First-principles data

1. InGaZnO4 in a low-density amorphous state at 4.75 g/cm³, Zn atom (bonded to 4 O; 3.80 Å from the defect) at an O vacancy holding two H (charge 0; as two H on metals; the missing O was bonded to 2 In and 1 Ga; nearest metals Ga at 1.7 Å, In at 2.0 Å, In at 2.4 Å, Ga at 3.3 Å and Zn at 3.8 Å): HSE06 on r2SCAN geometries (remark: such values missed their lab check; a learned potential made the glass) nuclear quadrupole coupling constant C_Q of ⁶⁷Zn -28.3 MHz